Relaxed structures from a DFT study of interstitial F at the coincidence interface of Al3Sc(111) with Si-terminated 3C-SiC(111)

They can include metastable forms and reference structures, such as a clean host or a free molecule. Learned potentials proposed many of the starting structures, and made any amorphous part.

A periodic cell (Al72C52FSc24Si52), relaxed in r2SCAN with the first 42 atoms held:
201
Lattice="11.5584 0 0 -5.7792 10.0099 0 -5.7792 3.3366 24.418" pbc="T T T"
Si -1.353 5.386 20.948
Si -3.546 7.731 20.938
Si -0.467 8.432 20.938
Si -5.741 10.021 20.948
Si -2.613 10.748 20.938
Si 0.468 11.504 20.948
Si 0.934 3.042 20.951
Si 4.047 3.822 20.981
Si -4.425 4.646 20.951
Si 1.764 6.127 20.981
Si -6.657 6.952 20.981
Si 2.645 9.213 20.951
Si -7.988 12.307 20.989
C -3.136 5.917 21.523
C -0.034 6.62 21.521
C -5.331 8.262 21.521
C -2.209 8.97 21.458
C 0.899 9.693 21.523
C -4.389 11.3 21.523
C -1.26 12.028 21.521
C -0.912 3.6 21.637
C 2.263 4.311 21.634
C -6.189 5.163 21.634
C 3.079 7.427 21.634
C -7.508 10.533 21.637
C -9.764 12.778 21.637
Sc -5.177 3.928 23.545
Al -2.055 3.921 23.535
Sc 0.688 4.052 23.545
Al -0.542 6.639 23.52
Al -5.061 8.692 23.52
Sc -7.916 8.92 23.545
Al -6.658 11.362 23.535
Al -9.471 11.628 23.535
Al -1.023 11.58 23.52
Al 3.391 4.073 23.639
Al -6.547 6.259 23.639
Al -3.393 6.317 23.55
Al 2.309 6.569 23.639
Al 0.681 9.271 23.55
Al -3.914 11.323 23.55
Sc -2.209 8.97 23.655
Al 5.045 1.496 1.444
Al -0.75 6.444 1.44
Al -5.121 8.991 1.449
Al 0.635 8.99 1.45
Al -0.737 1.426 1.517
Al 2.153 1.423 1.455
Al 7.865 1.479 1.513
Sc 0.734 3.891 1.46
Al -2.173 4.014 1.518
Al 3.63 3.974 1.517
Sc 6.516 4.055 1.459
Al 2.107 6.431 1.509
Al -3.614 6.519 1.454
Al 4.999 6.523 1.512
Sc -2.202 8.979 1.488
Sc 3.485 8.981 1.458
Al 0.706 2.299 3.839
Sc 3.599 2.303 3.817
Al 6.478 2.33 3.842
Sc 9.364 2.315 3.807
Al -0.742 4.808 3.848
Al 7.926 4.832 3.837
Al -2.197 7.311 3.834
Sc 0.68 7.309 3.798
Al 3.574 7.313 3.85
Sc 6.478 7.336 3.817
Al -3.642 9.827 3.844
Al -0.745 9.825 3.833
Al 2.126 9.822 3.832
Al 5.018 9.82 3.849
Al 2.154 4.807 3.858
Al 5.034 4.83 3.858
Al -0.736 3.177 6.171
Al 2.151 3.175 6.206
Al 5.034 3.15 6.217
Al 7.922 3.153 6.174
Sc -2.206 5.683 6.224
Al 0.699 5.684 6.215
Al 6.469 5.657 6.205
Al -3.638 8.17 6.203
Al -0.752 8.16 6.166
Al 2.163 8.156 6.168
Al 5.043 8.165 6.207
Sc -5.054 10.674 6.224
Al -2.179 10.678 6.21
Sc 0.7 10.658 6.195
Al 3.603 10.668 6.175
Sc 3.595 5.662 6.257
Al 0.71 8.903 8.412
Al 7.929 1.437 8.541
Al -0.705 1.536 8.496
Al -2.216 4.013 8.497
Al 5.073 1.436 8.63
Al 2.187 1.545 8.612
Sc 6.469 3.94 8.557
Al 3.602 3.986 8.611
Sc 0.682 4.065 8.569
Al -3.679 6.501 8.624
Al -0.778 6.513 8.606
Al 2.169 6.515 8.619
Al 5.051 6.496 8.626
Al -5.05 9.024 8.599
Sc -2.198 8.998 8.551
Sc 3.663 9.012 8.56
Sc -2.149 2.379 10.701
Al -0.903 4.868 10.937
Al -6.316 10.044 10.913
Al -3.654 9.973 10.927
Sc 3.712 2.333 11.017
Al 6.583 2.314 10.962
Al 0.736 2.491 10.987
Al -3.742 4.788 10.996
Al 5.029 4.828 10.969
Al 2.193 4.875 10.977
Sc 0.668 7.226 10.997
Al -2.3 7.313 10.957
Al 3.629 7.296 10.958
Sc -5.123 7.437 11.039
F 0.828 9.429 10.979
Al -0.986 9.719 11.056
Al 2.615 9.843 11.098
Si -2.223 2.268 13.406
Si 3.997 3.861 13.438
Si -4.402 4.599 13.448
Si 1.79 6.129 13.442
Si 4.866 6.889 13.439
Si -3.486 7.638 13.44
Si -2.724 10.714 13.434
Si 0.448 11.578 13.427
Si 0.876 3.019 13.451
Si -1.284 5.333 13.456
Si -0.494 8.505 13.459
Si 2.683 9.229 13.481
Si -5.817 9.961 13.451
C 4.411 2.033 14.003
C 0.008 6.675 14.033
C -5.314 8.153 14.001
C 0.874 9.765 14.048
C 7.554 2.813 14.101
C -0.868 3.559 14.105
C 2.219 4.338 14.065
C 5.343 5.111 14.061
C -3.058 5.865 14.079
C 3.114 7.41 14.081
C -2.247 8.959 14.098
C -7.551 10.484 14.128
C -4.472 11.233 14.076
Si -5.319 8.169 15.942
Si 0.893 9.752 15.949
Si -1.352 12.045 15.938
Si -3.997 2.8 15.968
Si -0.882 3.571 15.974
Si 2.221 4.348 15.965
Si 5.337 5.103 15.963
Si -3.086 5.868 15.967
Si 0.015 6.669 15.952
Si 3.126 7.416 15.972
Si -2.229 8.962 15.975
Si -7.544 10.501 15.983
Si -4.459 11.261 15.966
C -0.89 10.254 16.546
C 2.66 2.549 16.556
C 5.769 3.307 16.561
C -2.662 4.078 16.581
C 0.451 4.873 16.569
C 3.563 5.621 16.577
C -4.88 6.38 16.556
C -1.766 7.167 16.557
C 1.349 7.947 16.556
C -7.089 8.692 16.567
C -4.006 9.467 16.558
C 2.234 11.015 16.576
C -6.218 11.791 16.587
Si -1.773 7.169 18.449
Si -3.994 9.482 18.45
Si -0.877 10.246 18.443
Si 2.678 2.55 18.457
Si 5.781 3.302 18.458
Si -2.661 4.08 18.465
Si 0.444 4.873 18.462
Si 3.566 5.626 18.472
Si -4.883 6.398 18.457
Si 1.344 7.939 18.457
Si -7.085 8.708 18.462
Si 2.239 11.018 18.462
Si -6.217 11.797 18.468
C -3.558 7.681 19.037
C -0.429 8.445 19.035
C -2.653 10.772 19.034
C 0.89 3.083 19.067
C 4.014 3.835 19.082
C -4.448 4.583 19.065
C -1.343 5.366 19.056
C 1.791 6.14 19.081
C -6.662 6.912 19.082
C 2.701 9.222 19.065
C -5.766 10.013 19.058
C 0.47 11.52 19.054
C -7.992 12.302 19.091

A periodic cell (Al72C52FSc24Si52), relaxed in r2SCAN with the first 42 atoms held:
201
Lattice="11.5584 0 0 -5.7792 10.0099 0 -5.7792 3.3366 24.418" pbc="T T T"
Si -1.353 5.386 20.948
Si -3.546 7.731 20.938
Si -0.467 8.432 20.938
Si -5.741 10.021 20.948
Si -2.613 10.748 20.938
Si 0.468 11.504 20.948
Si 0.934 3.042 20.951
Si 4.047 3.822 20.981
Si -4.425 4.646 20.951
Si 1.764 6.127 20.981
Si -6.657 6.952 20.981
Si 2.645 9.213 20.951
Si -7.988 12.307 20.989
C -3.136 5.917 21.523
C -0.034 6.62 21.521
C -5.331 8.262 21.521
C -2.209 8.97 21.458
C 0.899 9.693 21.523
C -4.389 11.3 21.523
C -1.26 12.028 21.521
C -0.912 3.6 21.637
C 2.263 4.311 21.634
C -6.189 5.163 21.634
C 3.079 7.427 21.634
C -7.508 10.533 21.637
C -9.764 12.778 21.637
Sc -5.177 3.928 23.545
Al -2.055 3.921 23.535
Sc 0.688 4.052 23.545
Al -0.542 6.639 23.52
Al -5.061 8.692 23.52
Sc -7.916 8.92 23.545
Al -6.658 11.362 23.535
Al -9.471 11.628 23.535
Al -1.023 11.58 23.52
Al 3.391 4.073 23.639
Al -6.547 6.259 23.639
Al -3.393 6.317 23.55
Al 2.309 6.569 23.639
Al 0.681 9.271 23.55
Al -3.914 11.323 23.55
Sc -2.209 8.97 23.655
Al 5.047 1.481 1.45
Al -0.749 6.434 1.447
Al -5.122 8.977 1.447
Al -0.737 1.414 1.518
Al 2.154 1.41 1.456
Al 7.863 1.467 1.518
Sc 0.734 3.879 1.46
Al -2.172 4.002 1.52
Al 3.63 3.961 1.516
Sc 6.516 4.043 1.46
Al 2.108 6.419 1.518
Al -3.614 6.507 1.457
Al 4.996 6.51 1.515
Sc -2.201 8.967 1.49
Al 0.635 8.978 1.458
Sc 3.484 8.97 1.458
Al 0.706 2.275 3.837
Sc 3.598 2.28 3.819
Al 6.477 2.303 3.848
Sc 9.365 2.292 3.813
Al -0.74 4.786 3.848
Al 7.926 4.808 3.84
Al -2.194 7.291 3.844
Sc 0.683 7.292 3.819
Sc 6.475 7.313 3.816
Al -3.643 9.801 3.844
Al -0.746 9.801 3.843
Al 2.121 9.799 3.839
Al 5.017 9.794 3.85
Al 2.152 4.782 3.857
Al 5.031 4.808 3.857
Al 3.57 7.29 3.854
Al -0.738 3.135 6.17
Al 2.156 3.132 6.208
Al 5.038 3.116 6.216
Al 7.919 3.114 6.172
Sc -2.208 5.639 6.23
Al 0.696 5.633 6.212
Al 6.469 5.625 6.205
Al -3.636 8.132 6.2
Al -0.748 8.121 6.2
Al 2.153 8.121 6.205
Al 5.041 8.128 6.21
Sc -5.048 10.639 6.223
Al -2.18 10.637 6.212
Sc 0.691 10.61 6.223
Al 3.596 10.621 6.177
Sc 3.59 5.626 6.258
Al 7.925 1.394 8.528
Al -0.703 1.481 8.492
Al -2.213 3.969 8.495
Sc 3.632 8.933 8.539
Sc -2.185 8.951 8.548
Al 5.054 1.427 8.61
Al 2.174 1.49 8.641
Al 3.601 3.946 8.619
Sc 6.474 3.907 8.561
Sc 0.678 4.007 8.558
Al 5.05 6.445 8.617
Al -3.675 6.46 8.62
Al -0.77 6.463 8.608
Al 2.143 6.455 8.61
Al 0.718 8.913 8.612
Al -5.056 8.969 8.577
Sc -2.164 2.328 10.714
Al 6.562 2.153 10.942
Al -0.902 4.82 10.939
Al 3.638 7.171 10.936
Al -2.286 7.262 10.949
Al -0.71 9.692 10.95
Al -6.032 10.03 10.901
Sc 3.725 2.291 11.041
Al 0.745 2.495 11.004
Al -3.746 4.725 11.003
Al 2.197 4.834 10.96
Al 5.016 4.777 10.963
Sc 0.649 7.201 11.022
Sc -5.112 7.388 11.01
Al 2.012 9.695 11.006
Al -3.43 9.863 10.98
F 3.761 10.266 11.186
Si -2.228 2.337 13.413
Si 4.004 3.873 13.434
Si -1.277 5.356 13.447
Si 1.805 6.13 13.444
Si 4.869 6.91 13.431
Si -3.475 7.649 13.427
Si -0.45 8.537 13.438
Si -5.786 9.979 13.447
Si -2.729 10.729 13.442
Si 0.445 11.591 13.446
Si 0.886 3.031 13.461
Si -4.403 4.62 13.452
Si 2.587 9.228 13.488
C 4.409 2.045 14.003
C 0.025 6.697 14.012
C -5.304 8.167 14.005
C -7.58 10.491 14.05
C 7.548 2.839 14.11
C -0.86 3.585 14.112
C 2.227 4.347 14.07
C 5.343 5.131 14.062
C -3.052 5.881 14.078
C 3.106 7.428 14.07
C -2.22 8.971 14.071
C 0.851 9.79 14.108
C -4.464 11.249 14.097
Si 0.021 6.683 15.945
Si -5.314 8.178 15.938
Si -7.556 10.51 15.94
Si -1.354 12.056 15.943
Si -4 2.816 15.973
Si -0.88 3.586 15.975
Si 2.225 4.36 15.967
Si 5.339 5.117 15.961
Si -3.083 5.88 15.965
Si 3.126 7.432 15.966
Si -2.217 8.971 15.963
Si 0.883 9.767 15.982
Si -4.455 11.272 15.973
C 2.66 2.561 16.562
C 5.766 3.319 16.563
C -2.661 4.09 16.582
C 0.454 4.886 16.567
C 3.565 5.636 16.574
C -4.877 6.39 16.556
C -1.76 7.178 16.552
C 1.35 7.957 16.561
C -7.089 8.708 16.551
C -3.997 9.474 16.552
C -0.897 10.267 16.558
C 2.235 11.028 16.574
C -6.225 11.796 16.571
Si -1.771 7.175 18.447
Si -3.989 9.486 18.447
Si 2.678 2.558 18.46
Si 5.78 3.309 18.459
Si -2.661 4.088 18.465
Si 0.445 4.88 18.461
Si 3.567 5.635 18.471
Si -4.881 6.404 18.456
Si 1.345 7.943 18.46
Si -7.085 8.719 18.453
Si -0.882 10.254 18.45
Si 2.243 11.026 18.461
Si -6.222 11.799 18.46
C -3.556 7.686 19.035
C -0.428 8.451 19.036
C -2.655 10.778 19.038
C 0.888 3.087 19.063
C 4.014 3.842 19.083
C -4.447 4.589 19.064
C -1.342 5.372 19.055
C 1.792 6.145 19.082
C -6.661 6.92 19.078
C 2.701 9.227 19.063
C -5.765 10.017 19.053
C 0.471 11.525 19.053
C -7.991 12.308 19.091

A periodic cell (Al72C52FSc24Si52), relaxed in r2SCAN with the first 42 atoms held:
201
Lattice="11.5584 0 0 -5.7792 10.0099 0 -5.7792 3.3366 24.418" pbc="T T T"
Si -1.353 5.386 20.948
Si -3.546 7.731 20.938
Si -0.467 8.432 20.938
Si -5.741 10.021 20.948
Si -2.613 10.748 20.938
Si 0.468 11.504 20.948
Si 0.934 3.042 20.951
Si 4.047 3.822 20.981
Si -4.425 4.646 20.951
Si 1.764 6.127 20.981
Si -6.657 6.952 20.981
Si 2.645 9.213 20.951
Si -7.988 12.307 20.989
C -3.136 5.917 21.523
C -0.034 6.62 21.521
C -5.331 8.262 21.521
C -2.209 8.97 21.458
C 0.899 9.693 21.523
C -4.389 11.3 21.523
C -1.26 12.028 21.521
C -0.912 3.6 21.637
C 2.263 4.311 21.634
C -6.189 5.163 21.634
C 3.079 7.427 21.634
C -7.508 10.533 21.637
C -9.764 12.778 21.637
Sc -5.177 3.928 23.545
Al -2.055 3.921 23.535
Sc 0.688 4.052 23.545
Al -0.542 6.639 23.52
Al -5.061 8.692 23.52
Sc -7.916 8.92 23.545
Al -6.658 11.362 23.535
Al -9.471 11.628 23.535
Al -1.023 11.58 23.52
Al 3.391 4.073 23.639
Al -6.547 6.259 23.639
Al -3.393 6.317 23.55
Al 2.309 6.569 23.639
Al 0.681 9.271 23.55
Al -3.914 11.323 23.55
Sc -2.209 8.97 23.655
Al 2.147 1.413 1.443
Al 5.038 1.486 1.435
Sc 0.729 3.883 1.449
Sc 6.508 4.048 1.449
Al -0.755 6.438 1.435
Al -3.62 6.51 1.443
Al -5.13 8.977 1.434
Al 0.627 8.979 1.443
Sc 3.476 8.97 1.448
Al -0.745 1.416 1.502
Al 7.855 1.469 1.502
Al -2.178 4.006 1.503
Al 3.622 3.965 1.507
Al 2.1 6.423 1.506
Al 4.989 6.513 1.506
Sc -2.208 8.97 1.476
Al 0.692 2.284 3.811
Sc 3.582 2.285 3.798
Al 6.461 2.312 3.82
Sc 9.35 2.297 3.772
Al -0.751 4.792 3.821
Al 2.138 4.79 3.84
Al 5.018 4.815 3.841
Al 7.912 4.816 3.809
Al -2.208 7.302 3.817
Sc 0.666 7.298 3.797
Al 3.557 7.298 3.841
Sc 6.465 7.318 3.797
Al -3.653 9.804 3.819
Al -0.763 9.805 3.816
Al 2.109 9.802 3.812
Al 5.002 9.797 3.82
Al -0.757 3.146 6.117
Al 7.889 3.131 6.116
Al 3.579 10.624 6.115
Al 2.132 3.142 6.18
Al 5.01 3.125 6.191
Al 0.677 5.642 6.189
Sc 3.57 5.634 6.236
Al 6.447 5.634 6.181
Sc -2.225 5.671 6.17
Al -3.659 8.141 6.183
Al -0.767 8.13 6.18
Al 2.132 8.126 6.181
Al 5.022 8.135 6.188
Sc -5.059 10.635 6.17
Al -2.202 10.64 6.182
Sc 0.657 10.607 6.171
Al 7.864 1.401 8.372
Al -0.691 1.459 8.369
Al -2.243 4.032 8.37
Sc 6.448 3.911 8.538
Sc 0.637 4.003 8.536
Sc -2.21 8.971 8.533
Sc 3.623 8.989 8.537
Al 5.017 1.432 8.568
Al 2.158 1.496 8.587
Al 3.568 3.958 8.588
Al -3.699 6.48 8.587
Al -0.793 6.481 8.568
Al 2.12 6.474 8.588
Al 5.022 6.47 8.588
Al 0.692 8.927 8.589
Al -5.072 8.988 8.568
Sc -2.208 2.298 10.384
Al 6.52 2.129 10.9
Al -0.943 4.83 10.899
Al 2.141 4.843 10.933
Al 4.967 4.793 10.935
Al -2.321 7.296 10.933
Al 3.598 7.264 10.934
Al -0.706 9.712 10.934
Al -6.429 9.943 10.9
Al -3.605 9.903 10.933
Sc 3.664 2.292 10.974
Al 0.696 2.451 10.963
Al -3.797 4.737 10.963
Sc 0.626 7.221 10.973
Sc -5.143 7.388 10.973
Al 2.25 9.714 10.962
F -2.214 2.295 12.299
Si 0.887 3.016 13.441
Si 4.014 3.859 13.414
Si -4.381 4.619 13.441
Si -1.287 5.35 13.435
Si 1.811 6.137 13.415
Si 4.884 6.905 13.414
Si -3.478 7.652 13.408
Si -0.435 8.531 13.408
Si 2.644 9.266 13.441
Si -5.806 9.98 13.436
Si -2.717 10.726 13.408
Si 0.464 11.579 13.436
Si -2.21 2.297 13.892
C 4.43 2.041 14.004
C 0.028 6.685 14.004
C -5.308 8.175 14.004
C -2.21 8.97 14.05
C 2.229 4.343 14.052
C 5.357 5.118 14.053
C -3.052 5.884 14.08
C 3.122 7.44 14.052
C 0.884 9.784 14.08
C -4.461 11.242 14.08
C 7.562 2.828 14.174
C -0.856 3.578 14.172
C -7.556 10.494 14.173
Si 0.026 6.685 15.935
Si -5.306 8.177 15.935
Si -2.21 8.97 15.945
Si -1.348 12.048 15.935
Si -4.022 2.82 16.039
Si -0.85 3.605 16.039
Si 2.235 4.356 15.953
Si 5.343 5.117 15.953
Si -3.079 5.885 15.966
Si 3.13 7.428 15.953
Si 0.897 9.76 15.966
Si -7.535 10.475 16.039
Si -4.447 11.265 15.966
C -1.753 7.178 16.546
C -3.99 9.471 16.546
C -0.885 10.261 16.547
C 2.666 2.557 16.554
C 5.759 3.32 16.579
C -2.656 4.094 16.603
C 0.472 4.894 16.579
C 3.57 5.633 16.564
C -4.873 6.389 16.554
C 1.358 7.954 16.554
C -7.08 8.686 16.579
C 2.236 11.021 16.603
C -6.209 11.795 16.603
Si -1.766 7.177 18.444
Si -3.983 9.483 18.444
Si -0.877 10.25 18.444
Si 2.682 2.555 18.456
Si 5.776 3.31 18.472
Si -2.658 4.091 18.482
Si 0.455 4.885 18.471
Si 3.57 5.634 18.466
Si -4.878 6.403 18.456
Si 1.348 7.942 18.456
Si -7.079 8.705 18.472
Si 2.24 11.021 18.482
Si -6.21 11.798 18.482
C -3.552 7.685 19.033
C -0.424 8.45 19.033
C -2.651 10.776 19.033
C 0.895 3.089 19.068
C 4.012 3.842 19.082
C -4.447 4.588 19.068
C -1.336 5.374 19.057
C 1.798 6.147 19.082
C -6.657 6.912 19.082
C 2.705 9.223 19.068
C -5.76 10.012 19.057
C 0.469 11.524 19.057
C -7.988 12.307 19.097

A slab (Al72C52FSc24Si52, net moment 2 μB), relaxed in r2SCAN with the first 42 atoms held:
201
Lattice="11.5584 0 0 -5.7792 10.0099 0 0 0 35.03" pbc="T T F"
Si 0.038 0.011 13.966
Si 3.166 0.738 13.956
Si 6.247 1.494 13.966
Si 9.35 2.297 14.007
Si 0.934 3.042 13.97
Si 4.047 3.822 13.999
Si 7.133 4.646 13.97
Si -1.353 5.386 13.966
Si 1.764 6.127 13.999
Si 4.901 6.952 13.999
Si -3.546 7.731 13.956
Si -0.467 8.432 13.956
Si 2.645 9.213 13.97
C 1.39 1.29 14.541
C 4.519 2.018 14.539
C -3.136 5.917 14.541
C -0.034 6.62 14.539
C 6.227 8.263 14.539
C -2.209 8.97 14.476
C 0.899 9.693 14.541
C 9.83 0.523 14.655
C 7.574 2.768 14.655
C -0.912 3.6 14.655
C 2.263 4.312 14.652
C 5.369 5.163 14.652
C 3.079 7.427 14.652
Al 4.756 1.57 16.538
Al -0.542 6.639 16.538
Al 6.497 8.692 16.538
Al 1.865 1.313 16.568
Al 10.68 1.352 16.554
Al 7.867 1.618 16.554
Al -2.055 3.921 16.554
Sc 6.381 3.928 16.563
Sc 0.688 4.052 16.563
Al -3.393 6.317 16.568
Sc 3.642 8.921 16.563
Al 0.681 9.271 16.568
Al 3.391 4.073 16.657
Al 5.011 6.259 16.657
Al 2.309 6.569 16.657
Sc -2.209 8.97 16.673
F 9.357 2.294 4.909
Si 3.126 0.758 6.495
Si 6.244 1.523 6.495
Si 9.353 2.295 6.509
Si 0.903 3.071 6.501
Si 4.009 3.841 6.498
Si 7.133 4.597 6.5
Si -1.324 5.372 6.497
Si 1.789 6.153 6.497
Si 4.909 6.911 6.497
Si -3.544 7.684 6.496
Si -0.435 8.453 6.498
Si 2.685 9.231 6.496
Si -5.763 10.001 6.499
C 9.793 0.519 7.076
C 1.348 1.278 7.074
C 4.461 2.045 7.069
C 7.594 2.798 7.077
C -0.888 3.569 7.074
C 2.233 4.36 7.079
C 5.354 5.113 7.076
C -3.101 5.889 7.075
C 0.01 6.66 7.075
C 3.133 7.431 7.073
C 6.236 8.203 7.072
C -2.212 8.973 7.069
C 0.903 9.733 7.072
Si 9.799 0.5 8.98
Si 1.348 1.278 8.977
Si 4.459 2.041 8.973
Si 7.572 2.804 8.98
Si -0.877 3.585 8.979
Si 2.235 4.357 8.98
Si 5.349 5.116 8.978
Si -3.103 5.889 8.978
Si 0.011 6.663 8.976
Si 3.132 7.429 8.977
Si 6.239 8.202 8.974
Si -2.21 8.972 8.97
Si 0.906 9.735 8.976
C 4.908 0.243 9.568
C 8.023 1.008 9.583
C -0.432 1.792 9.583
C 2.681 2.564 9.58
C 5.795 3.318 9.58
C 8.899 4.089 9.583
C 0.454 4.867 9.581
C 3.573 5.633 9.588
C 6.675 6.4 9.581
C -1.769 7.172 9.57
C 1.357 7.938 9.581
C 4.464 8.716 9.58
C -3.988 9.489 9.569
Si 4.91 0.235 11.463
Si 8.024 1.012 11.477
Si -0.433 1.791 11.477
Si 2.688 2.557 11.478
Si 5.795 3.31 11.478
Si 8.9 4.088 11.477
Si 0.446 4.87 11.478
Si 3.572 5.634 11.487
Si 6.677 6.408 11.478
Si -1.775 7.174 11.464
Si 1.348 7.936 11.478
Si 4.471 8.721 11.478
Si -3.982 9.493 11.463
C 0.017 0.01 12.07
C 3.135 0.768 12.053
C 6.256 1.513 12.07
C 9.35 2.297 12.102
C 0.894 3.084 12.083
C 4.024 3.842 12.097
C 7.117 4.591 12.083
C -1.341 5.369 12.07
C 1.793 6.137 12.097
C 4.896 6.922 12.097
C -3.556 7.69 12.054
C -0.425 8.444 12.053
C 2.701 9.226 12.083
Al 0.627 2.307 18.893
Sc 3.476 2.301 18.897
Al 6.43 2.31 18.889
Sc 9.35 2.297 18.925
Al 7.925 4.748 18.894
Al -0.739 4.821 18.887
Sc 6.506 7.219 18.896
Sc 0.73 7.384 18.896
Al 2.162 9.848 18.893
Al 5.022 9.772 18.888
Al 2.079 4.807 18.961
Al 5.035 4.755 18.961
Al -2.155 7.299 18.951
Al 3.6 7.341 18.961
Al -3.683 9.76 18.951
Al -0.786 9.853 18.95
Sc -2.195 5.625 21.25
Sc 0.666 0.624 21.25
Al 3.557 0.628 21.292
Sc 6.464 0.645 21.25
Al 9.354 0.623 21.282
Al -0.758 3.138 21.283
Al 2.106 3.135 21.282
Al 5.005 3.128 21.29
Al 7.9 3.132 21.282
Al 0.685 5.649 21.291
Sc 3.573 5.635 21.268
Al 6.469 5.615 21.282
Al -3.643 8.125 21.292
Al -0.756 8.15 21.293
Al 5.028 8.128 21.292
Al 2.141 8.153 21.282
Al -0.765 1.462 23.644
Al 2.121 1.459 23.647
Al 5.017 1.465 23.647
Al 7.905 1.467 23.642
Al -2.203 3.967 23.643
Al 3.571 3.966 23.645
Al -3.646 6.467 23.648
Al -0.761 6.47 23.646
Al 2.127 6.472 23.646
Al 5.02 6.469 23.645
Al -5.096 8.971 23.646
Al 0.682 8.979 23.647
Sc 0.682 3.966 23.654
Sc 6.464 3.967 23.654
Sc -2.207 8.972 23.663
Sc 3.572 8.973 23.655
Sc 3.572 2.299 25.976
Sc 9.352 2.3 25.978
Sc 0.682 7.304 25.977
Sc 6.463 7.304 25.977
Al 0.682 2.328 26.053
Al 6.461 2.327 26.05
Al -0.738 4.788 26.051
Al 2.102 4.787 26.052
Al 5.043 4.787 26.051
Al 7.882 4.788 26.053
Al -2.207 7.332 26.055
Al 3.572 7.335 26.052
Al -3.627 9.793 26.054
Al -0.786 9.794 26.053
Al 2.152 9.792 26.052
Al 4.994 9.794 26.051
Sc 0.683 0.633 28.339
Sc 6.461 0.631 28.337
Sc -2.206 5.635 28.339
Sc 3.573 5.638 28.336
Al 3.573 0.606 28.504
Al 9.352 0.604 28.503
Al -0.738 3.147 28.502
Al 2.107 3.148 28.502
Al 5.04 3.148 28.5
Al 7.884 3.148 28.502
Al 0.686 5.61 28.501
Al 6.464 5.612 28.504
Al -3.628 8.151 28.501
Al -0.783 8.152 28.5
Al 2.149 8.152 28.502
Al 4.995 8.153 28.499
